First-principles data

When trigonal Zn2CdS2Se in P3m1, trigonal (+2.4% biaxial strain in the (0001) plane) is calculated with Stillinger-Weber (force field), the total energy per atom referenced to zero strain is 10.98 meV per atom and the direction-averaged in-plane stress σip (positive for tension) is 3.279 GPa. When In3GaN4 in Pm (+2% biaxial strain in the (010) plane) is calculated with GFN1-xTB (tight binding), the total energy per atom referenced to zero strain is 5.793 meV per atom and the direction-averaged in-plane stress σip (positive for tension) is 2.778 GPa. We ran MACE-MPA-0 (machine-learned potential) on orthorhombic TiOHCl in Pmm2, orthorhombic (+1.6% biaxial strain in the (001) plane, other dimensions held) and found that its total energy per atom referenced to zero strain is 2.339 meV per atom and its direction-averaged in-plane stress σip (positive for tension) is 1.736 GPa. We ran r2SCAN on monoclinic indium aluminum nitride (In3AlN4) in Pc, monoclinic (+2% biaxial strain in the (001) plane, other dimensions held) and found that its total energy per atom referenced to zero strain is 11.85 meV per atom and its direction-averaged in-plane stress σip (positive for tension) is 6.713 GPa. We ran PBE+D3(BJ) on AlBNP in P-6m2 (-2.4% biaxial strain in the (0001) plane) and found that its total energy per atom referenced to zero strain is 32.61 meV per atom and its direction-averaged in-plane stress σip (positive for tension) is -16.30 GPa. We ran PBEsol on Ba2ScNbO6 in P4/mmm (-2% biaxial strain in the (001) plane) and found that its total energy per atom referenced to zero strain is 13.40 meV per atom and its direction-averaged in-plane stress σip (positive for tension) is -7.889 GPa. When monoclinic cadmium mercury sulfide (CdHg5S6) in Pm, monoclinic (-2.25% biaxial strain in the (001) plane) is calculated with Stillinger-Weber (force field), the total energy per atom referenced to zero strain is 9.591 meV per atom and the direction-averaged in-plane stress σip (positive for tension) is -2.773 GPa. We ran MACE-MPA-0 (machine-learned potential) on MgTi4O8 in R-3m (-0.8% biaxial strain in the (0001) plane) and found that its total energy per atom referenced to zero strain is 1.441 meV per atom and its direction-averaged in-plane stress σip (positive for tension) is -2.517 GPa. When monoclinic scandium gallium aluminum nitride (Sc2Ga2Al3N7) in Cm, monoclinic (-1.2% biaxial strain in the (001) plane) is calculated with PET-OMAD-S+D3(BJ) (machine-learned potential), the total energy per atom referenced to zero strain is 4.369 meV per atom and the direction-averaged in-plane stress σip (positive for tension) is -6.426 GPa. When orthorhombic magnesium germanium nitride in Pna2_1, orthorhombic (+0.75% biaxial strain in the (001) plane) is calculated with PBEsol, the total energy per atom referenced to zero strain is 1.273 meV per atom and the direction-averaged in-plane stress σip (positive for tension) is 2.432 GPa. We ran PET-MAD-S 1.6 (machine-learned potential) on alpha-silicon nitride (-3% biaxial strain in the (0001) plane, other dimensions held) and found that its total energy per atom referenced to zero strain is 33.58 meV per atom and its direction-averaged in-plane stress σip (positive for tension) is -18.21 GPa. When gallium nitride (+1.5% biaxial strain in the (0001) plane, other dimensions held) is calculated with r2SCAN, the total energy per atom referenced to zero strain is 8.160 meV per atom and the direction-averaged in-plane stress σip (positive for tension) is 7.396 GPa.